First-principles data

## gas-phase addition Mo((CH3)3CN)2Cl2 + Si2H6 → Mo(SiH3NC(CH3)3)((CH3)3CN)(SiH3)Cl2
ωB97X-D3(BJ) results
q$_{Hirshfeld}$(Mo) in the product: 0.61 e
Hirshfeld charge q(Si) at the product's reaction site: 0.34 e